Relaxed structures from a DFT study of the reaction N-H* + InMe3 → N-InMe2* + CH4 (first ligand exchange) on amorphous Si3N4 with 4.3 NH2 and 4.3 NH per nm²

They can include metastable forms, forms that only their symmetry keeps from distorting, and reference structures, such as a clean host or a free molecule. Many lattices were held, and may come from another functional. Learned potentials proposed many of the starting structures, and made any amorphous part.

A slab (3 C, 37 H, 1 In, 46 N and 31 Si atoms), relaxed in r2SCAN+rVV10 with the first 39 atoms held:
118
Lattice="10.7284 0 0 0.5929 10.8538 0 0 0 25" pbc="T T F"
H 2.188 4.547 6
H 5.754 2.33 6.18
H 10.494 4.261 6.169
H 3.997 7.335 6.398
H 6.981 8.052 6.418
H 3.483 2.948 6.589
H 6.258 10.457 6.727
H 5.228 4.859 6.786
Si 1.007 4.577 6.898
H 1.956 8.568 7.009
H 10.335 1.802 7.179
N 3.734 6.919 7.282
Si 5.192 1.868 7.478
N 3.711 2.662 7.536
N 8.811 6.255 7.483
H 2.967 10.382 7.474
N 5.474 0.144 7.553
H 8.732 0.884 7.606
H 11.187 8.916 7.608
N 0.959 6.191 7.706
Si 7.428 7.49 7.714
N 8.138 0.096 7.828
Si 4.791 5.75 7.882
Si 2.231 7.385 7.867
N 10.335 8.554 8.019
N 1.193 3.546 8.275
Si 10.277 6.88 8.401
N 3.258 10.443 8.433
Si 10.619 2.415 8.501
N 6.178 6.616 8.522
Si 6.697 0.455 8.707
N 6.376 2.136 8.839
Si 2.889 3.427 8.774
Si 9.291 9.658 8.783
Si 8.696 4.95 8.914
N 7.897 8.588 8.904
N 9.094 3.269 8.985
N 3.942 4.813 9.137
N 2.371 7.853 9.543
Si 2.26 0.792 9.62
N 0.538 1.136 9.56
Si 3.49 9.259 9.627
Si 7.496 3.031 9.84
N 9.793 5.971 9.781
N 7.276 4.743 9.894
N 3.074 2.259 9.999
N 4.983 8.624 9.994
Si 6.641 8.92 10.04
Si 6.428 6.202 10.217
N 7.104 10.532 10.342
N 9.649 10.514 10.318
Si 3.927 5.084 10.829
N 3.421 10.551 10.813
Si 10.519 0.289 10.904
Si 1.976 7.047 11.094
N 7.034 7.597 11.111
N 5.015 6.279 11.246
N 2.304 5.328 11.298
Si 10.027 5.748 11.434
N 7.788 2.468 11.461
Si 8.425 10.335 11.512
Si 3.646 2.448 11.628
N 4.641 3.782 11.6
Si 4.714 7.941 11.611
N 0.952 9.709 11.649
N 0.386 7.051 11.729
N 10.507 4.119 11.784
N 3.039 7.983 12.13
N 4.736 1.269 12.244
N 10.486 1.376 12.267
Si 9.435 2.777 12.277
Si 4.383 10.704 12.268
Si 1.419 4.232 12.389
Si 10.643 8.559 12.392
N 8.975 8.863 12.384
Si 6.449 1.775 12.543
H 5.106 3.993 12.482
N 8.739 6.037 12.52
N 2.215 2.697 12.586
Si 7.921 7.519 12.561
N 5.257 9.272 12.591
Si 2.169 9.36 12.814
N 7.361 0.376 12.882
H 8.548 5.319 13.211
Si 1.273 1.382 13.272
N 2.947 10.816 13.322
H 5.791 9.121 13.443
N 6.213 2.892 13.821
H 7.938 10.73 13.759
N 9.074 3.226 13.918
N 0.925 8.649 13.879
N 1.24 4.799 14.01
N 7.048 7.66 14.048
H 7.022 3.373 14.193
H 0.686 5.62 14.215
H 1.2 7.723 14.203
H 9.853 3.74 14.327
H 6.42 6.903 14.295
H 8.805 2.472 14.544
H 5.524 2.664 14.524
H 2.013 4.717 14.655
H 7.638 7.862 14.85
N 0.838 1.507 14.906
H 8.936 0.385 14.954
H 0.266 2.233 15.3
H 9.671 6.742 15.297
H 1.449 1.079 15.585
H 8.308 10.303 15.87
C 9.325 10.707 15.885
In 10.857 9.164 16.078
C 10.122 7.084 16.238
H 2.8 9.802 16.199
H 10.936 6.394 16.488
H 8.803 0.565 16.713
H 9.361 6.977 17.018
C 2.064 9.61 16.986
H 2.426 8.774 17.589
H 2.016 10.492 17.632

A slab (3 C, 37 H, 1 In, 46 N and 31 Si atoms), relaxed in r2SCAN+rVV10 with the first 39 atoms held:
118
Lattice="10.7284 0 0 0.5929 10.8538 0 0 0 25" pbc="T T F"
H 2.188 4.547 6
H 5.754 2.33 6.18
H 10.494 4.261 6.169
H 3.997 7.335 6.398
H 6.981 8.052 6.418
H 3.483 2.948 6.589
H 6.258 10.457 6.727
H 5.228 4.859 6.786
Si 1.007 4.577 6.898
H 1.956 8.568 7.009
H 10.335 1.802 7.179
N 3.734 6.919 7.282
Si 5.192 1.868 7.478
N 3.711 2.662 7.536
N 8.811 6.255 7.483
H 2.967 10.382 7.474
N 5.474 0.144 7.553
H 8.732 0.884 7.606
H 11.187 8.916 7.608
N 0.959 6.191 7.706
Si 7.428 7.49 7.714
N 8.138 0.096 7.828
Si 4.791 5.75 7.882
Si 2.231 7.385 7.867
N 10.335 8.554 8.019
N 1.193 3.546 8.275
Si 10.277 6.88 8.401
N 3.258 10.443 8.433
Si 10.619 2.415 8.501
N 6.178 6.616 8.522
Si 6.697 0.455 8.707
N 6.376 2.136 8.839
Si 2.889 3.427 8.774
Si 9.291 9.658 8.783
Si 8.696 4.95 8.914
N 7.897 8.588 8.904
N 9.094 3.269 8.985
N 3.942 4.813 9.137
N 2.371 7.853 9.543
Si 2.265 0.796 9.615
N 0.541 1.135 9.551
Si 3.484 9.259 9.63
Si 7.497 3.032 9.835
N 9.799 5.97 9.785
N 7.273 4.741 9.89
N 3.064 2.27 10.011
N 4.979 8.622 9.993
Si 6.637 8.918 10.038
Si 6.426 6.202 10.216
N 7.097 10.533 10.344
N 9.636 10.523 10.311
Si 3.915 5.096 10.826
N 3.443 10.565 10.801
Si 10.53 0.245 10.872
Si 1.958 7.069 11.105
N 7.039 7.593 11.098
N 5.015 6.28 11.246
N 2.29 5.339 11.283
Si 10.035 5.762 11.445
N 7.791 2.47 11.459
Si 8.423 10.336 11.511
Si 3.643 2.45 11.638
N 4.617 3.794 11.616
Si 4.701 7.941 11.61
N 0.986 9.662 11.555
N 10.513 4.118 11.796
N 11.109 7.063 11.773
N 3.039 7.985 12.136
N 10.48 1.345 12.247
N 4.739 1.273 12.254
Si 9.441 2.77 12.259
Si 4.389 10.697 12.254
Si 1.425 4.254 12.391
N 8.963 8.871 12.385
Si 6.454 1.779 12.541
H 5.095 4.013 12.488
N 8.728 6.033 12.511
Si 7.919 7.519 12.544
Si 10.651 8.597 12.455
N 2.206 2.696 12.619
N 5.271 9.273 12.58
Si 2.131 9.34 12.837
N 7.387 0.396 12.893
Si 1.266 1.347 13.192
H 8.546 5.323 13.21
N 2.948 10.813 13.301
H 5.773 9.115 13.449
H 7.882 10.694 13.732
N 6.221 2.901 13.819
N 9.095 3.217 13.91
N 0.873 8.798 13.9
N 1.309 4.878 14.008
N 7.011 7.622 14.023
H 1.041 5.858 14.076
H 7.016 3.416 14.173
H 6.327 6.888 14.18
H 9.844 3.769 14.324
H 8.767 2.497 14.542
H 5.523 2.696 14.518
H 2.146 4.748 14.565
N 0.747 1.387 14.878
H 7.59 7.692 14.852
H 10.812 2.118 15.113
H 10.057 7.066 15.397
H 1.546 1.469 15.502
H 8.549 9.668 15.501
In 11.267 10.016 15.607
H 8.282 0.545 15.664
H 8.865 5.843 15.91
C 9.169 10.407 16.016
C 9.642 6.528 16.253
H 3.111 9.769 16.447
H 10.44 5.96 16.731
H 9.219 7.234 16.97
C 2.172 9.769 17.007
H 8.956 10.349 17.086
H 2.091 8.818 17.539
H 2.203 10.571 17.749

A slab (3 C, 37 H, 1 In, 46 N and 31 Si atoms), relaxed in r2SCAN+rVV10 with the first 39 atoms held:
118
Lattice="10.7284 0 0 0.5929 10.8538 0 0 0 25" pbc="T T F"
H 2.188 4.547 6
H 5.754 2.33 6.18
H 10.494 4.261 6.169
H 3.997 7.335 6.398
H 6.981 8.052 6.418
H 3.483 2.948 6.589
H 6.258 10.457 6.727
H 5.228 4.859 6.786
Si 1.007 4.577 6.898
H 1.956 8.568 7.009
H 10.335 1.802 7.179
N 3.734 6.919 7.282
Si 5.192 1.868 7.478
N 3.711 2.662 7.536
N 8.811 6.255 7.483
H 2.967 10.382 7.474
N 5.474 0.144 7.553
H 8.732 0.884 7.606
H 11.187 8.916 7.608
N 0.959 6.191 7.706
Si 7.428 7.49 7.714
N 8.138 0.096 7.828
Si 4.791 5.75 7.882
Si 2.231 7.385 7.867
N 10.335 8.554 8.019
N 1.193 3.546 8.275
Si 10.277 6.88 8.401
N 3.258 10.443 8.433
Si 10.619 2.415 8.501
N 6.178 6.616 8.522
Si 6.697 0.455 8.707
N 6.376 2.136 8.839
Si 2.889 3.427 8.774
Si 9.291 9.658 8.783
Si 8.696 4.95 8.914
N 7.897 8.588 8.904
N 9.094 3.269 8.985
N 3.942 4.813 9.137
N 2.371 7.853 9.543
Si 2.263 0.792 9.617
N 0.543 1.139 9.557
Si 3.49 9.261 9.629
Si 7.493 3.032 9.837
N 9.802 5.961 9.788
N 7.275 4.745 9.894
N 3.074 2.261 9.998
N 4.981 8.622 9.998
Si 6.638 8.919 10.042
Si 6.426 6.206 10.22
N 7.101 10.534 10.34
N 9.644 10.534 10.305
Si 3.929 5.094 10.822
N 3.432 10.558 10.807
Si 10.525 0.27 10.889
Si 1.966 7.077 11.097
N 7.028 7.598 11.114
N 5.012 6.284 11.246
N 2.308 5.348 11.291
N 7.781 2.461 11.456
Si 10.027 5.755 11.452
Si 8.427 10.348 11.503
Si 3.654 2.447 11.62
N 4.638 3.787 11.59
Si 4.706 7.945 11.622
N 0.972 9.683 11.594
N 11.112 7.056 11.75
N 10.515 4.117 11.837
N 3.032 7.993 12.144
N 4.735 1.27 12.247
N 10.476 1.359 12.254
Si 9.414 2.764 12.279
N 8.974 8.873 12.341
Si 4.375 10.706 12.27
Si 1.447 4.247 12.353
Si 10.642 8.583 12.407
Si 6.442 1.779 12.547
H 5.105 4.002 12.468
N 8.726 6.04 12.525
N 2.218 2.708 12.576
Si 7.926 7.534 12.557
N 5.247 9.278 12.599
Si 2.143 9.377 12.834
N 7.375 0.389 12.893
Si 1.257 1.406 13.224
H 8.587 5.339 13.248
N 2.931 10.846 13.307
H 5.828 9.136 13.423
H 7.854 10.675 13.722
N 6.192 2.885 13.819
H 1.616 6.038 13.83
N 8.995 3.196 13.909
N 0.856 8.819 13.862
N 1.489 5.034 13.957
H 6.872 3.565 14.119
H 4.879 5.64 14.053
N 7.1 7.758 14.052
H 8.418 2.503 14.378
H 5.384 2.814 14.419
H 6.408 7.083 14.368
H 9.857 3.231 14.453
H 0.611 4.929 14.461
H 0.941 8.19 14.648
N 0.724 1.858 14.8
H 7.707 7.998 14.827
H 3.654 1.892 15.14
C 4.601 5.902 15.079
H 4.31 6.956 15.105
H 10.72 1.255 15.161
H 1.471 1.897 15.486
H 5.47 5.755 15.729
In 2.983 4.596 15.77
C 3.647 2.512 16.043
H 4.667 2.54 16.44
H 3.042 1.997 16.797
H 1.169 6.346 16.95
H 0.598 4.681 17.161
C 1.483 5.324 17.184
H 1.862 5.324 18.209

A slab (3 C, 37 H, 1 In, 46 N and 31 Si atoms), relaxed in r2SCAN+rVV10 with the first 39 atoms held:
118
Lattice="10.7284 0 0 0.5929 10.8538 0 0 0 25" pbc="T T F"
H 2.188 4.547 6
H 5.754 2.33 6.18
H 10.494 4.261 6.169
H 3.997 7.335 6.398
H 6.981 8.052 6.418
H 3.483 2.948 6.589
H 6.258 10.457 6.727
H 5.228 4.859 6.786
Si 1.007 4.577 6.898
H 1.956 8.568 7.009
H 10.335 1.802 7.179
N 3.734 6.919 7.282
Si 5.192 1.868 7.478
N 3.711 2.662 7.536
N 8.811 6.255 7.483
H 2.967 10.382 7.474
N 5.474 0.144 7.553
H 8.732 0.884 7.606
H 11.187 8.916 7.608
N 0.959 6.191 7.706
Si 7.428 7.49 7.714
N 8.138 0.096 7.828
Si 4.791 5.75 7.882
Si 2.231 7.385 7.867
N 10.335 8.554 8.019
N 1.193 3.546 8.275
Si 10.277 6.88 8.401
N 3.258 10.443 8.433
Si 10.619 2.415 8.501
N 6.178 6.616 8.522
Si 6.697 0.455 8.707
N 6.376 2.136 8.839
Si 2.889 3.427 8.774
Si 9.291 9.658 8.783
Si 8.696 4.95 8.914
N 7.897 8.588 8.904
N 9.094 3.269 8.985
N 3.942 4.813 9.137
N 2.371 7.853 9.543
Si 2.258 0.792 9.62
N 0.535 1.137 9.566
Si 3.489 9.258 9.627
Si 7.495 3.031 9.84
N 9.796 5.968 9.783
N 7.276 4.743 9.893
N 3.071 2.259 9.999
N 4.984 8.625 9.993
Si 6.641 8.919 10.039
Si 6.428 6.203 10.218
N 7.104 10.532 10.34
N 9.647 10.513 10.32
Si 3.925 5.089 10.827
N 3.417 10.55 10.812
Si 10.515 0.286 10.907
Si 1.977 7.049 11.093
N 7.036 7.598 11.111
N 5.015 6.282 11.245
N 2.299 5.332 11.276
Si 10.031 5.742 11.438
N 7.786 2.466 11.461
Si 8.422 10.333 11.512
Si 3.648 2.452 11.624
N 4.641 3.786 11.595
Si 4.714 7.943 11.611
N 0.389 7.046 11.737
N 0.949 9.708 11.651
N 10.519 4.115 11.801
N 3.039 7.99 12.123
N 4.735 1.27 12.237
N 10.476 1.369 12.28
Si 9.429 2.786 12.281
Si 4.381 10.707 12.265
Si 1.443 4.259 12.404
Si 10.645 8.555 12.397
N 8.977 8.862 12.389
Si 6.444 1.777 12.541
H 5.091 4.004 12.482
N 8.735 6.031 12.518
N 2.225 2.706 12.594
Si 7.922 7.514 12.561
N 5.254 9.276 12.591
Si 2.172 9.364 12.811
N 7.355 0.376 12.881
H 8.578 5.322 13.229
Si 1.268 1.405 13.251
N 2.94 10.83 13.317
H 5.787 9.123 13.444
H 7.889 10.708 13.744
N 6.195 2.882 13.822
N 9.025 3.232 13.912
N 0.936 8.645 13.881
N 1.451 4.944 13.988
N 7.047 7.665 14.046
H 6.954 3.437 14.188
H 0.725 5.604 14.236
H 1.227 7.718 14.195
H 6.397 6.925 14.289
H 9.857 3.56 14.399
H 8.628 2.487 14.479
H 5.452 2.711 14.483
H 1.542 4.262 14.732
H 8.934 0.382 14.842
N 0.812 1.783 14.865
H 7.637 7.85 14.851
H 10.653 1.414 15.182
H 9.665 6.794 15.276
H 1.514 1.521 15.55
C 9.426 10.795 15.837
H 8.397 10.436 15.944
In 10.886 9.173 16.068
C 10.054 7.14 16.242
H 2.751 10.046 16.191
H 8.988 0.72 16.591
H 10.826 6.433 16.562
H 9.235 7.077 16.965
C 2.085 9.658 16.967
H 2.557 8.777 17.411
H 1.985 10.418 17.748

A slab (3 C, 37 H, 1 In, 46 N and 31 Si atoms), relaxed in r2SCAN+rVV10 with the first 39 atoms held:
118
Lattice="10.7284 0 0 0.5929 10.8538 0 0 0 25" pbc="T T F"
H 2.188 4.547 6
H 5.754 2.33 6.18
H 10.494 4.261 6.169
H 3.997 7.335 6.398
H 6.981 8.052 6.418
H 3.483 2.948 6.589
H 6.258 10.457 6.727
H 5.228 4.859 6.786
Si 1.007 4.577 6.898
H 1.956 8.568 7.009
H 10.335 1.802 7.179
N 3.734 6.919 7.282
Si 5.192 1.868 7.478
N 3.711 2.662 7.536
N 8.811 6.255 7.483
H 2.967 10.382 7.474
N 5.474 0.144 7.553
H 8.732 0.884 7.606
H 11.187 8.916 7.608
N 0.959 6.191 7.706
Si 7.428 7.49 7.714
N 8.138 0.096 7.828
Si 4.791 5.75 7.882
Si 2.231 7.385 7.867
N 10.335 8.554 8.019
N 1.193 3.546 8.275
Si 10.277 6.88 8.401
N 3.258 10.443 8.433
Si 10.619 2.415 8.501
N 6.178 6.616 8.522
Si 6.697 0.455 8.707
N 6.376 2.136 8.839
Si 2.889 3.427 8.774
Si 9.291 9.658 8.783
Si 8.696 4.95 8.914
N 7.897 8.588 8.904
N 9.094 3.269 8.985
N 3.942 4.813 9.137
N 2.371 7.853 9.543
Si 2.257 0.795 9.617
N 0.537 1.139 9.565
Si 3.477 9.262 9.635
Si 7.497 3.03 9.835
N 9.803 5.957 9.786
N 7.273 4.74 9.889
N 3.086 2.252 9.986
N 4.976 8.637 9.997
Si 6.637 8.919 10.036
Si 6.424 6.198 10.216
N 7.098 10.532 10.342
N 9.639 10.522 10.314
Si 3.919 5.093 10.823
N 3.401 10.562 10.832
Si 10.517 0.267 10.894
Si 1.959 7.059 11.087
N 7.024 7.594 11.103
N 5.011 6.281 11.242
N 2.289 5.341 11.252
N 7.792 2.458 11.452
Si 10.039 5.74 11.45
Si 8.418 10.341 11.511
Si 3.659 2.443 11.609
N 4.629 3.789 11.593
Si 4.708 7.94 11.607
N 0.961 9.681 11.599
N 11.106 7.057 11.741
N 10.534 4.111 11.837
N 3.034 7.985 12.12
N 4.742 1.265 12.238
N 10.469 1.346 12.273
Si 9.43 2.777 12.28
Si 4.391 10.701 12.264
Si 1.477 4.261 12.391
Si 10.629 8.572 12.41
N 8.955 8.864 12.365
Si 6.452 1.787 12.541
N 2.219 2.678 12.546
H 5.077 3.997 12.486
N 8.722 6.023 12.505
Si 7.916 7.51 12.545
N 5.254 9.271 12.592
Si 2.137 9.339 12.812
N 7.376 0.391 12.898
Si 1.25 1.422 13.215
H 8.596 5.338 13.244
H 5.783 9.109 13.446
N 2.934 10.803 13.366
H 7.866 10.683 13.732
N 6.201 2.934 13.782
N 9.007 3.206 13.911
N 1.671 4.989 13.929
N 0.858 8.801 13.859
H 1.588 5.99 14.026
N 7.041 7.661 14.03
H 6.977 3.498 14.103
H 6.356 6.955 14.276
H 8.575 2.45 14.434
H 9.861 3.443 14.411
H 5.531 2.719 14.508
H 3.832 7.677 14.581
H 0.954 8.148 14.624
N 0.815 1.95 14.794
H 1.401 4.495 14.767
H 7.603 7.869 14.845
H 5.238 0.613 15.221
H 0.134 1.38 15.283
H 1.609 2.071 15.414
H 4.022 1.843 15.615
C 3.868 8.081 15.594
In 3.409 10.224 15.765
C 4.413 0.858 15.895
H 4.869 7.9 15.998
H 3.154 7.523 16.209
H 0.716 10.285 16.411
H 4.814 0.93 16.91
C 1.615 10.519 16.989
H 0.927 0.672 17.406
H 1.66 9.816 17.826

A slab (3 C, 37 H, 1 In, 46 N and 31 Si atoms), relaxed in r2SCAN+rVV10 with the first 39 atoms held:
118
Lattice="10.7284 0 0 0.5929 10.8538 0 0 0 25" pbc="T T F"
H 2.188 4.547 6
H 5.754 2.33 6.18
H 10.494 4.26 6.169
H 3.997 7.335 6.398
H 6.981 8.052 6.418
H 3.483 2.948 6.589
H 6.258 10.457 6.727
H 5.228 4.858 6.786
Si 1.007 4.578 6.898
H 1.956 8.568 7.009
H 10.335 1.802 7.178
N 3.734 6.919 7.282
Si 5.192 1.868 7.478
N 3.711 2.662 7.536
N 8.811 6.255 7.483
H 2.967 10.382 7.474
N 5.474 0.144 7.553
H 8.732 0.884 7.606
H 11.187 8.916 7.608
N 0.959 6.191 7.706
Si 7.428 7.49 7.714
N 8.138 0.096 7.828
Si 4.791 5.75 7.882
Si 2.231 7.385 7.867
N 10.335 8.554 8.019
N 1.193 3.546 8.276
Si 10.277 6.88 8.401
N 3.258 10.443 8.433
Si 10.619 2.415 8.501
N 6.178 6.616 8.522
Si 6.696 0.455 8.708
N 6.376 2.136 8.84
Si 2.89 3.427 8.774
Si 9.291 9.658 8.783
Si 8.696 4.95 8.914
N 7.897 8.588 8.904
N 9.094 3.269 8.985
N 3.942 4.813 9.137
N 2.371 7.853 9.543
Si 2.264 0.793 9.616
N 0.545 1.14 9.557
Si 3.49 9.261 9.63
Si 7.492 3.032 9.837
N 9.801 5.962 9.788
N 7.275 4.744 9.894
N 3.076 2.262 9.999
N 4.981 8.622 9.998
Si 6.638 8.92 10.042
Si 6.426 6.206 10.22
N 7.102 10.534 10.34
N 9.646 10.536 10.304
Si 3.93 5.093 10.823
N 3.433 10.559 10.807
Si 10.528 0.269 10.888
Si 1.968 7.076 11.098
N 7.027 7.599 11.115
N 5.012 6.284 11.244
N 2.309 5.347 11.293
N 7.779 2.461 11.457
Si 10.026 5.754 11.451
Si 8.429 10.349 11.502
Si 3.656 2.447 11.62
N 4.64 3.786 11.591
Si 4.708 7.944 11.622
N 0.975 9.682 11.592
N 10.513 4.114 11.829
N 0.386 7.054 11.751
N 3.034 7.994 12.143
N 4.735 1.269 12.247
N 10.478 1.357 12.255
Si 9.413 2.762 12.277
Si 1.445 4.243 12.349
N 8.979 8.873 12.333
Si 4.375 10.706 12.27
Si 10.645 8.583 12.404
Si 6.442 1.776 12.549
H 5.102 4.003 12.471
N 8.725 6.039 12.523
N 2.22 2.707 12.578
Si 7.93 7.536 12.555
N 5.247 9.277 12.602
Si 2.144 9.375 12.835
N 7.375 0.386 12.893
Si 1.259 1.405 13.225
H 8.588 5.341 13.249
N 2.932 10.844 13.309
H 5.84 9.144 13.419
H 7.856 10.67 13.721
N 6.188 2.876 13.827
H 1.471 6.039 13.828
N 8.994 3.188 13.909
N 0.856 8.82 13.862
N 1.457 5.025 13.954
H 6.869 3.552 14.139
H 4.958 5.628 14.065
N 7.12 7.775 14.055
H 8.416 2.49 14.369
H 5.381 2.796 14.427
H 6.414 7.115 14.373
H 9.857 3.209 14.454
H 0.599 4.828 14.467
H 0.937 8.195 14.652
N 0.729 1.862 14.802
H 7.74 7.994 14.825
H 4.286 7.037 14.916
C 4.601 5.997 15.032
H 10.741 1.246 15.173
H 3.618 2.027 15.241
H 1.48 1.921 15.481
In 2.97 4.742 15.77
H 5.424 5.951 15.754
C 3.6 2.666 16.131
H 4.616 2.694 16.541
H 1.271 6.664 16.833
H 2.978 2.174 16.886
H 0.548 5.063 17.077
C 1.486 5.627 17.111
H 1.827 5.631 18.15

A slab (2 C, 33 H, 1 In, 46 N and 31 Si atoms), relaxed in r2SCAN+rVV10 with the first 39 atoms held:
113
Lattice="10.7284 0 0 0.5929 10.8538 0 0 0 25" pbc="T T F"
H 2.188 4.547 6
H 5.754 2.33 6.18
H 10.494 4.261 6.169
H 3.997 7.335 6.398
H 6.981 8.052 6.418
H 3.483 2.948 6.589
H 6.258 10.457 6.727
H 5.228 4.859 6.786
Si 1.007 4.577 6.898
H 1.956 8.568 7.009
H 10.335 1.802 7.179
N 3.734 6.919 7.282
Si 5.192 1.868 7.478
N 3.711 2.662 7.536
N 8.811 6.255 7.483
H 2.967 10.382 7.474
N 5.474 0.144 7.553
H 8.732 0.884 7.606
H 11.187 8.916 7.608
N 0.959 6.191 7.706
Si 7.428 7.49 7.714
N 8.138 0.096 7.828
Si 4.791 5.75 7.882
Si 2.231 7.385 7.867
N 10.335 8.554 8.019
N 1.193 3.546 8.275
Si 10.277 6.88 8.401
N 3.258 10.443 8.433
Si 10.619 2.415 8.501
N 6.178 6.616 8.522
Si 6.697 0.455 8.707
N 6.376 2.136 8.839
Si 2.889 3.427 8.774
Si 9.291 9.658 8.783
Si 8.696 4.95 8.914
N 7.897 8.588 8.904
N 9.094 3.269 8.985
N 3.942 4.813 9.137
N 2.371 7.853 9.543
Si 2.254 0.792 9.616
N 0.529 1.13 9.561
Si 3.486 9.261 9.63
Si 7.498 3.03 9.833
N 9.81 5.955 9.784
N 7.272 4.741 9.89
N 3.07 2.258 9.994
N 4.981 8.628 10.012
Si 6.64 8.912 10.04
Si 6.416 6.197 10.212
N 7.099 10.526 10.348
N 9.641 10.495 10.328
Si 3.92 5.108 10.828
N 3.411 10.557 10.808
Si 10.521 0.259 10.903
Si 1.957 7.072 11.101
N 7.072 7.571 11.071
N 2.29 5.349 11.264
N 5.014 6.301 11.262
N 7.799 2.462 11.45
Si 10.058 5.731 11.442
Si 8.415 10.331 11.521
Si 3.659 2.44 11.615
N 4.627 3.794 11.593
Si 4.683 7.974 11.643
N 0.952 9.678 11.631
N 10.544 4.102 11.819
N 11.101 7.06 11.758
N 3.017 7.991 12.149
N 4.752 1.257 12.22
Si 4.409 10.669 12.244
N 10.49 1.349 12.271
Si 9.447 2.766 12.268
Si 1.479 4.255 12.395
Si 10.627 8.571 12.447
N 8.935 8.853 12.427
Si 6.456 1.776 12.527
H 5.08 4.007 12.479
N 8.754 6.005 12.517
Si 7.927 7.474 12.507
N 2.234 2.687 12.582
N 5.28 9.256 12.641
Si 2.141 9.364 12.849
N 7.408 0.406 12.898
Si 1.286 1.387 13.226
H 8.574 5.268 13.192
N 2.967 10.817 13.32
H 7.841 10.691 13.718
N 6.193 2.898 13.799
N 9.019 3.195 13.906
N 1.611 4.976 13.949
N 0.857 8.808 13.894
H 6.424 6.5 13.987
N 6.997 7.345 14.046
H 1.311 5.933 14.073
H 6.965 3.418 14.192
H 8.613 2.414 14.416
H 5.429 2.741 14.439
H 9.87 3.442 14.407
H 0.975 8.144 14.646
N 0.797 1.81 14.834
H 1.414 4.406 14.761
H 7.665 7.158 14.793
In 5.477 8.952 14.762
H 3.549 6.988 14.887
H 10.75 1.251 15.174
H 5.975 0.555 15.463
H 1.556 1.712 15.501
C 3.909 7.718 15.617
H 7.754 10.133 15.788
C 6.692 10.393 15.845
H 3.074 8.355 15.921
H 4.268 7.189 16.504
H 6.404 10.388 16.899

A slab (2 C, 33 H, 1 In, 46 N and 31 Si atoms), relaxed in r2SCAN+rVV10 with the first 39 atoms held:
113
Lattice="10.7284 0 0 0.5929 10.8538 0 0 0 25" pbc="T T F"
H 2.188 4.547 6
H 5.754 2.33 6.18
H 10.494 4.261 6.169
H 3.997 7.335 6.398
H 6.981 8.052 6.418
H 3.483 2.948 6.589
H 6.258 10.457 6.727
H 5.228 4.859 6.786
Si 1.007 4.577 6.898
H 1.956 8.568 7.009
H 10.335 1.802 7.179
N 3.734 6.919 7.282
Si 5.192 1.868 7.478
N 3.711 2.662 7.536
N 8.811 6.255 7.483
H 2.967 10.382 7.474
N 5.474 0.144 7.553
H 8.732 0.884 7.606
H 11.187 8.916 7.608
N 0.959 6.191 7.706
Si 7.428 7.49 7.714
N 8.138 0.096 7.828
Si 4.791 5.75 7.882
Si 2.231 7.385 7.867
N 10.335 8.554 8.019
N 1.193 3.546 8.275
Si 10.277 6.88 8.401
N 3.258 10.443 8.433
Si 10.619 2.415 8.501
N 6.178 6.616 8.522
Si 6.697 0.455 8.707
N 6.376 2.136 8.839
Si 2.889 3.427 8.774
Si 9.291 9.658 8.783
Si 8.696 4.95 8.914
N 7.897 8.588 8.904
N 9.094 3.269 8.985
N 3.942 4.813 9.137
N 2.371 7.853 9.543
Si 2.254 0.793 9.618
N 0.529 1.129 9.558
Si 3.487 9.261 9.629
Si 7.499 3.029 9.834
N 9.806 5.96 9.782
N 7.272 4.739 9.89
N 3.061 2.263 10.005
N 4.982 8.627 10.009
Si 6.64 8.912 10.039
Si 6.418 6.196 10.212
N 7.1 10.526 10.349
N 9.642 10.497 10.327
Si 3.923 5.103 10.828
N 3.417 10.557 10.806
Si 10.523 0.261 10.902
Si 1.962 7.066 11.102
N 7.071 7.572 11.072
N 2.296 5.342 11.273
N 5.015 6.298 11.261
N 7.801 2.459 11.45
Si 10.055 5.732 11.435
Si 8.418 10.332 11.521
Si 3.656 2.442 11.627
N 4.629 3.792 11.597
Si 4.687 7.971 11.639
N 0.956 9.679 11.627
N 10.541 4.102 11.793
N 11.105 7.054 11.76
N 3.02 7.987 12.149
N 4.753 1.259 12.227
Si 4.414 10.667 12.244
N 10.496 1.352 12.268
Si 9.451 2.769 12.271
Si 1.455 4.249 12.398
Si 10.632 8.571 12.442
N 8.94 8.852 12.421
Si 6.461 1.776 12.528
H 5.111 4 12.469
N 8.75 6.001 12.507
Si 7.933 7.474 12.504
N 2.24 2.698 12.619
N 5.284 9.252 12.64
Si 2.145 9.364 12.845
N 7.41 0.404 12.901
Si 1.284 1.381 13.244
H 8.594 5.275 13.201
N 2.975 10.812 13.316
H 7.844 10.688 13.721
N 6.21 2.912 13.792
N 9.048 3.23 13.903
N 0.86 8.808 13.889
N 1.379 4.933 13.984
H 1.281 5.939 14.031
H 6.474 6.487 14.017
N 7.02 7.351 14.054
H 7.008 3.403 14.176
H 9.901 3.553 14.362
H 8.707 2.45 14.459
H 5.475 2.733 14.461
H 2.077 4.623 14.645
H 0.972 8.142 14.641
N 0.756 1.732 14.844
H 3.594 6.915 14.759
H 7.704 7.196 14.795
In 5.464 8.922 14.757
H 10.74 1.118 15.159
H 5.9 0.543 15.454
H 1.494 1.709 15.537
C 3.933 7.595 15.546
H 7.683 10.144 15.846
H 3.077 8.177 15.896
C 6.616 10.392 15.864
H 4.313 7.013 16.39
H 6.293 10.407 16.907
